Simulation summary

| formula | case | functional | remark | net Bader charge of the zirconium atom under attack [e] | Bader charge on the leaving O atom [e] | Bader charge of the bromine from the molecule [e] | transferred-H Bader charge [e] |
|---|---|---|---|---|---|---|---|
| amorphous-phase Zr$_{2}$Al$_{2}$O$_{7}$ | reaction Zr-O + HBr → Zr-Br + H-O of one molecule with one Zr-O bond, at one 2.17 Å bond picked for a low transition state and for a low product, with the attacked Zr bonded to 7 O, and the leaving O to 1 Al and 2 Zr at angles of 99° and 138° to the bond, in the product | r²SCAN+rVV10 | a learned potential made the glass; other bonds change too; the molecule falls apart with no barrier; the attacked bond doesn't fully break | 2.63 | -1.41 | -0.68 | 0.61 |